[HSE06] alpha-aluminium fluoride, B-for-F substitution (remark: this charge state isn't settled): shortest B–F separation, defect charge +4 = 1.38 Å, boron displacement from the lattice site in the +4 charge state = 2.07 Å, shortest B–F separation, defect charge +2 = 1.35 Å, boron displacement from the lattice site in the +2 charge state = 1.43 Å, shortest B–F separation, defect charge +1 = 1.37 Å, boron displacement from the lattice site in the +1 charge state = 0.88 Å
[r²SCAN] fluorite calcium fluoride, B-for-F substitution (remark: this charge state isn't settled): shortest B–F separation, defect charge +4 = 1.39 Å, boron displacement from the lattice site in the +4 charge state = 0.67 Å, shortest B–F separation, defect charge +2 = 1.52 Å, boron displacement from the lattice site in the +2 charge state = 0.47 Å, shortest B–F separation, defect charge +1 = 1.41 Å, boron displacement from the lattice site in the +1 charge state = 0.53 Å
[DD-RSH-CAM] rutile MgF2 (space group P42/mnm), B on F's site (remark: this charge state isn't settled): shortest B–F separation, defect charge +4 = 1.35 Å, boron displacement from the lattice site in the +4 charge state = 1.77 Å, shortest B–F separation, defect charge +2 = 1.45 Å, boron displacement from the lattice site in the +2 charge state = 1.67 Å, shortest B–Mg separation, defect charge 0 = 2.23 Å, boron displacement from the lattice site in the 0 charge state = 0.11 Å